Compound & Symmetry & Theory & Remark & ΔE$_{mix}$ vs. I4/mcm Hf$_2$Si and I4/mcm Zr$_2$Si [meV atom⁻¹] \\
\hline
HfZr$_7$Si$_4$ & Amm2, #38 & SCAN & doubtful: it includes the strain energy of another functional's geometry & 1.634 \\